DFT results

PBEsol gives a freestanding [110]-oriented nanowire, 0.46 nm in diameter, of cubic Pt [Fm-3m, #225] (3 atoms per period) (remark: functionals differ widely on its moments; its moments gain little, and may vanish with more k-points) a DOS at EF of 2.20 states/(eV atom).
LDA on PBEsol geometries gives disorder due to antisite defects in orthorhombic TiSi2 [Cmcm, #63] (long-range atomic order 0.91, ordered limit 1, random limit 0) a DOS at EF of 0.32 states/(eV atom) and a total energy per atom referenced to the perfect lattice of 0.094 eV per atom.
r2SCAN gives a free-standing (110) slab, 3.96 nm thick, of tetragonal Al2Cu [I4/mcm, #140] (atomic layers: 37, termination: Al on both faces, as-cut spacing to next Al layer: 1.35 Å) a DOS at EF of 0.322 states/(eV atom).
PBEsol gives antisite disorder in Al3Ir [P63/mmc] (long-range order parameter 0.75, where 1 is ordered and 0 random) (remark: the perfect host distorts too; the lattice partly rebuilt itself on relaxing) a DOS at EF of 0.25 states/(eV atom) and a total energy per atom referenced to the perfect lattice of 0.125 eV per atom.